Calculated properties

Within ωB97X-D3(BJ), gaseous (CH2SiCl2)2 (name: 1,1,3,3-tetrachloro-1,3-disilacyclobutane) is found to have a Hirshfeld charge on each Cl atom of -0.10 e, a Hirshfeld charge on each Si atom of 0.37 e and a Hirshfeld charge on each CH2 group of -0.16 e.
gaseous CCl3O⁻ (singlet, anion of: trichloromethoxy radical) was studied in ωB97X-D3(BJ), where its Hirshfeld charge on each Cl atom equals -0.24 e, its Hirshfeld charge on the C atom equals 0.07 e and its Hirshfeld charge on the O atom equals -0.35 e.